Calculated properties

originally bare monoclinic ZrO2(-111) on which O has been replaced by 2 F at 3.0 per nm², recoil ejection of Zr from the surface, kick along the outward normal to the Zr atom, which has 4 Zr-O and 3 Zr-F bonds to the surface and lies 1.76 Å below the highest atom, 1.33 nm² cell at 0 K, one trajectory after a recoil of 20.15 eV, the departing fragment being the kicked atoms with any ligands that hung on them, less any that have broken away / r2SCAN molecular dynamics / E_⊥ of the departing fragment at 8.31 fs 18.19 eV / E_⊥ of the departing fragment at 17.41 fs 14.51 eV / E_⊥ of the departing fragment at 25.9 fs 11.39 eV / E_⊥ of the departing fragment at 37.77 fs 7.22 eV / E_⊥ of the departing fragment at 54.16 fs 3.01 eV / E_⊥ of the departing fragment at 77.91 fs 1.05 eV